Formula & Space group & Case & Theory & Bond distance r_Si–O (bond with the largest elongation, ε_tensile = 15%) [angstrom] & Bond distance r_Si–O (bond with the largest elongation, ε_tensile = 15.8%) [angstrom] & Bond distance r_Si–O (bond with the largest elongation, ε_tensile = 16.5%) [angstrom] & Bond distance r_Si–O (bond with the largest elongation, ε_tensile = 18%) [angstrom] & Bond distance r_Si–O (bond with the largest elongation, ε_tensile = 21%) [angstrom] & Bond distance r_Si–O (bond with the largest elongation, ε_tensile = 24%) [angstrom] \\
\hline
silicon(IV) oxide & P3₁21, trigonal & trigonal α-quartz lattice, 1D strain along the (112̄0) plane normal, transverse lattice vectors frozen & r²SCAN & 1.668 & 1.675 & 1.681 & 1.693 & 1.720 & 1.750 \\